{"compound": "a free-standing (100) film of 6 cation layers cut from cubic (fluorite, Fm-3m) CeO2", "system": "in-plane lattice relaxed, with areas as cut, bare", "method": "r²SCAN+rVV10", "remark": "not checked against measurements", "cation Bader charge averaged over cation layer 1 on both sides (layer 1 = outermost) [e]": 2.33, "cation Bader charge averaged over cation layer 2 on both sides (layer 1 = outermost) [e]": 2.38, "cation Bader charge averaged over cation layer 3 on both sides (layer 1 = outermost) [e]": 2.38}
{"compound": "free-standing (001) slab of tetragonal (P42/nmc) Hf0.5Zr0.5O2 with 8 cation layers", "system": "Miller indices referred to a 3.6 × 3.6 × 5.2 Å cell, alternating Hf and Zr planes, 2 O each replaced by 2 F per surface per 26 Å² cell", "method": "r²SCAN+rVV10", "remark": "not checked against measurements; it may have no barrier to the lower form; only metastable", "average cation Bader charge in cation layer 1 (counted from the surface with the higher vacuum level) [e]": 2.71, "average cation Bader charge in cation layer 2 (counted from the surface with the higher vacuum level) [e]": 2.69, "average cation Bader charge in cation layer 3 (counted from the surface with the higher vacuum level) [e]": 2.68, "average cation Bader charge in cation layer 4 (counted from the surface with the higher vacuum level) [e]": 2.68, "average cation Bader charge in cation layer 5 (counted from the surface with the higher vacuum level) [e]": 2.68, "average cation Bader charge in cation layer 6 (counted from the surface with the higher vacuum level) [e]": 2.68}
{"compound": "I41/amd TiO2 (anatase) as a freestanding (100) slab 8 cation layers thick", "system": "2×1 cell of area 72 Å², 3 O added to each side in a peroxo configuration", "method": "r²SCAN+rVV10", "remark": "not checked against measurements", "cation Bader charge averaged over cation layer 1 on both sides (layer 1 = outermost) [e]": 2.27, "cation Bader charge averaged over cation layer 2 on both sides (layer 1 = outermost) [e]": 2.33, "cation Bader charge averaged over cation layer 3 on both sides (layer 1 = outermost) [e]": 2.36, "cation Bader charge averaged over cation layer 4 on both sides (layer 1 = outermost) [e]": 2.36}
{"compound": "Pbcn ZrO2 (111) slab in vacuum (5 cation layers)", "system": "indexed with a = 5.0 Å, b = 5.6 Å, c = 5.2 Å, coverage of 1 HF per 48 Å² on each surface", "method": "r²SCAN+rVV10", "remark": "not checked against measurements; the Pbcn crystal isn't quite a minimum; it may have no barrier to the lower form; sensitive to the arrangement of H; only metastable", "average cation Bader charge in cation layer 1 (counted from the surface with the higher vacuum level) [e]": 2.67, "average cation Bader charge in cation layer 2 (counted from the surface with the higher vacuum level) [e]": 2.68, "average cation Bader charge in cation layer 3 (counted from the surface with the higher vacuum level) [e]": 2.68, "average cation Bader charge in cation layer 4 (counted from the surface with the higher vacuum level) [e]": 2.68, "average cation Bader charge in cation layer 5 (counted from the surface with the higher vacuum level) [e]": 2.67}
{"compound": "a free-standing (01-11) film of 6 cation layers cut from hexagonal (P-3m1) La2O3", "system": "indexed on a 3.9 × 3.9 × 6.1 Å cell, 2×1 cell, with 3 × (O replaced by 2 F) on each face per 55 Å² cell", "method": "r²SCAN+rVV10", "remark": "not checked against measurements", "cation Bader charge averaged over cation layer 1 on both sides (layer 1 = outermost) [e]": 2.19, "cation Bader charge averaged over cation layer 2 on both sides (layer 1 = outermost) [e]": 2.11, "cation Bader charge averaged over cation layer 3 on both sides (layer 1 = outermost) [e]": 2.08}
{"compound": "suspended 6-cation-layer-thick membrane cut parallel to the (010) plane of polar orthorhombic HfO2 (Pmn2_1)", "system": "indexed with a = 3.4 Å, b = 5.1 Å, c = 3.8 Å, coverage of 2 H2O per 26 Å² on each surface", "method": "r²SCAN+rVV10", "remark": "not checked against measurements", "cation Bader charge averaged over cation layer 1 on both sides (layer 1 = outermost) [e]": 2.65, "cation Bader charge averaged over cation layer 2 on both sides (layer 1 = outermost) [e]": 2.66, "cation Bader charge averaged over cation layer 3 on both sides (layer 1 = outermost) [e]": 2.66}